According to r²SCAN, Au_Ni (site 2 of 4) in MnFe6Ni7 in P4/mmm, No. 123 (with 7.14% gold) has a density of states within about 0.4 eV of the Fermi level of 0.566 states/eV per atom, a spin polarisation near the Fermi level of -47.79 %, a net spin moment of the cell of 49.29 μB and a largest spin moment on one atom of 3.462 μB. According to SG4, the (100) surface of Pb3CdS4 in Imm2 (4.1 Å film) has an ionization potential of 4.9 eV. At the r2SCAN+D3(BJ) level, a sheet of PH4Br in P4/nmm (3 layers) shows an electron affinity of 3.5 eV. According to r2SCAN+SOC, Pb5SSe2Te2 in I4mm, No. 107 (remark: doubtful: the gap is so narrow that the bands may be inverted) has a hole mass (harmonic mean over directions) of 0.141 m_e. At the HISS level, GaAl3P3Bi in R3m, No. 160 shows a bulk modulus of 81 GPa. According to r²SCAN, a (10-10) thin film of PdAuSb2 (~15 Å thick, outermost Sb replaced by Sn) has a density of states within about 0.2 eV of the Fermi level of 0.399 states/eV per atom. According to HSE, a (100)-oriented PtNi8 surface in I4/mmm, No. 139 (t_film = 11.2 Å) (remark: doubtful: the cells may be in different spin or electronic states, so their differences needn't come from the stated change) has a density of states within about 0.2 eV of the Fermi level of 0.256 states/eV per atom, a spin polarisation near the Fermi level of -21.92 % and a largest spin moment on one atom of 1.078 μB. According to HSE, Ni_Cu in SrAuCuSi2 in I-4m2, No. 119 (1-in-5 replacement) has a density of states within about 0.4 eV of the Fermi level of 0.294 states/eV per atom. At the HISS level, B substituting for C (site 1 of 2) in K3ReC4N4O2 in P-1 (1 in 8) shows a theoretical gap between filled and empty levels of 2.478 eV, a net spin moment of the cell of 1 μB and a largest spin moment on one atom of 0.389 μB. At the GGA-PBEsol level, Ag_Cu in Ca2CuN2 in I4/mmm, No. 139 (1-in-9 replacement) shows a density of states within about 0.4 eV of the Fermi level of 0.587 states/eV per atom. According to HSE, MoRuIrO6 in P3m1, No. 156 has a density of states within about 0.2 eV of the Fermi level of 0.168 states/eV per atom, a spin polarisation near the Fermi level of 24.77 % and a largest spin moment on one atom of 1.410 μB. At the WC level, a (110)-oriented HfCu2In surface in Fm-3m, No. 225 (t_film = 8.9 Å) shows a density of states within about 0.2 eV of the Fermi level of 0.469 states/eV per atom. At the HISS level, a (11-20) thin film of KZnP (approximately 10 Å thick, indexed in the ordered unit cell, with Rb on the outermost K sites) shows a theoretical smallest direct gap of 2.027 eV. At the r2SCAN+rVV10 level, SrCoSeO6 in P312 (remark: doubtful: it includes the strain energy of another functional's geometry) shows an energy of formation of -1.5 eV per atom. At the HSE level, a (001)-oriented Nb6Mn5Ru surface in Immm, No. 71 (t_film = 12.9 Å) shows a theoretical band gap of 0.0 eV. At the HSE level, RaBiO2I in Cmcm, No. 63 shows a theoretical widest gap near the Fermi level of 3.899 eV and a theoretical gap between filled and empty levels of 3.899 eV. At the evGW0@r2SCAN level, In3Ga3Se5Te in P3m1, No. 156 shows a theoretical widest gap near the Fermi level of 1.405 eV and a theoretical gap between filled and empty levels of 1.405 eV. At the MACE-MPA-0 (machine-learned potential) level, Pt_Fe in L12 FePd3 (1-in-8 replacement) shows a substitution energy of 0.2 eV. At the WC level, a (010)-oriented Sr2Ga2Al surface in C2/m, No. 12 (t_film = 6.9 Å) shows a density of states within about 0.2 eV of the Fermi level of 0.536 states/eV per atom. According to TM, Ag_Au (site 1 of 4) in Au4In3Sn3 in P3m1, No. 156 (1-in-12 replacement) has a density of states within about 0.4 eV of the Fermi level of 0.371 states/eV per atom. At the r²SCAN level, Ni_Bi in rhombohedral double perovskite Ba2BiTaO6 (1-in-4 replacement) (remark: doubtful) shows a substitution energy of 0.7 eV. At the DFT-LDA level, V_Cd^0 (site 2 of 5) in Cd5ZnS4Te2 in P3m1, No. 156 (36-atom cell, chemical potentials of the pure elements) shows a defect formation energy of 1.3 eV. At the r²SCAN level, rhombohedral elemental antimony in R-3m, No. 166 shows a density of states within about 0.4 eV of the Fermi level of 0.153 states/eV per atom. At the TM level, V_Mg^0 in MgZn3Se4 in P-43m, No. 215 (32-atom cell, chemical potentials of the pure elements) (remark: doubtful: it includes the strain energy of another functional's geometry) shows a defect formation energy of 4.6 eV.